When gaseous Ir(O2CH)2⁻ (singlet, anion of: bis(formato)iridium) is calculated with ωB97X-D3(BJ) (remark: a ground state's spin is unsure), the distance from central Ir to ligand O is 2.136 Å, the smallest oxygen–iridium–oxygen angle is 61 ° and the ∠(O–Ir–O)_max is 180 °.
When the gas-phase ligand metathesis Ir(acac)(CO)2 + SiH2I2 → IrI(CO)2 + SiH2IOC(CH3)(CHC(CH3)(O)) (acac: acetylacetonate) is calculated with ωB97X-D3(BJ), the bond length r(Ir–O) (reactant 1, reacting bond) is 2.04 Å, the Ir–O Mayer bond order in the first reactant (reacting bond) is 0.94, the Hirshfeld atomic charge on iridium in reactant 1 is 0.09 e, the r(Si-I) for the reacting bond of reactant 2 is 2.41 Å, the MBO(Si–I) for the reacting bond in the second reactant is 1.18 and the net atomic charge of Si in the second reactant from Hirshfeld analysis is 0.24 e.
We ran ωB97X-D3(BJ) on gaseous Ir(thd)(CO)2⁺ (doublet, cation of: dicarbonyl(2,2,6,6-tetramethyl-3,5-heptanedionato)iridium) and found that its distance from central Ir to ligand O is 1.988 Å, its distance from central Ir to ligand C is 1.931 Å, its C–Ir–C valence angle is 94 °, its smallest carbon–iridium–oxygen angle is 88 °, its largest ∠C–Ir–O is 178 ° and its O–Ir–O valence angle is 91 °.
When the gas-phase ligand exchange Ir(acac)(CO)2 + Al(C2H5)3 → Ir(C2H5)(CO)2 + Al(C2H5)2(acac) (acac: acetylacetonate) is calculated with ωB97X-D3(BJ), the bond length r(Ir–O) (reactant 1, reacting bond) is 2.04 Å, the Ir–O Mayer bond order in the first reactant (reacting bond) is 0.94, the Hirshfeld atomic charge on iridium in reactant 1 is 0.09 e, the r(Al-C) for the reacting bond of reactant 2 is 1.96 Å, the MBO(Al–C) for the reacting bond in the second reactant is 1.03 and the net atomic charge of Al in the second reactant from Hirshfeld analysis is 0.57 e.
We ran ωB97X-D3(BJ) on gaseous IrOBr4⁻ (triplet, anion of: tetrabromooxoiridium) and found that its iridium–oxygen distance is 1.722 Å, its distance from central Ir to ligand Br is 2.447 Å, its smallest bromine–iridium–bromine angle is 88 °, its ∠(Br–Ir–Br)_max is 161 ° and its angle between the Ir–Br and Ir–O bonds is 99 °.
We ran ωB97X-D3(BJ) on gaseous Ir(hfac)(CO)2⁺ (doublet, cation of: dicarbonyl(hexafluoroacetylacetonato)iridium) and found that its distance from central Ir to ligand O is 2.008 Å, its distance from central Ir to ligand C is 1.936 Å, its C–Ir–C valence angle is 93 °, its smallest carbon–iridium–oxygen angle is 89 °, its largest ∠C–Ir–O is 178 ° and its O–Ir–O valence angle is 90 °.
We ran ωB97X-D3(BJ) on gaseous IrO2Br2⁺ (singlet, cation of: dibromodioxoiridium) and found that its distance from central Ir to ligand O is 1.660 Å, its distance from central Ir to ligand Br is 2.329 Å, its Br–Ir–Br valence angle is 89 °, its angle between the Ir–Br and Ir–O bonds is 107 ° and its O–Ir–O valence angle is 131 °.
We ran ωB97X-D3(BJ) on the gas-phase protolysis IrCl(CO)3 + CH3OH → Ir(CH3O)(CO)3 + HCl and found that its new Ir–O bond length in the first product is 1.97 Å, its Mayer bond order of the first product's new iridium–oxygen bond is 0.71, its q_Ir (Hirshfeld, product 1) is 0.04 e, its newly formed H–Cl bond distance in product 2 is 1.28 Å and its MBO of the newly formed H–Cl bond in product 2 is 0.99.
When gaseous IrO2Cl⁺ (doublet, cation of: chlorodioxoiridium) is calculated with ωB97X-D3(BJ), the distance from central Ir to ligand O is 1.651 Å, the iridium–chlorine distance is 2.128 Å, the angle between the Ir–Cl and Ir–O bonds is 116 ° and the O–Ir–O valence angle is 128 °.
When the gas-phase oxygen transfer Ir(acac)(CO) + N2O → IrO(acac)(CO) + N2 (acac: acetylacetonate) is calculated with ωB97X-D3(BJ), the new Ir–O bond length in the first product is 1.77 Å, the Mayer bond order of the first product's new iridium–oxygen bond is 1.67 and the q_Ir (Hirshfeld, product 1) is 0.23 e.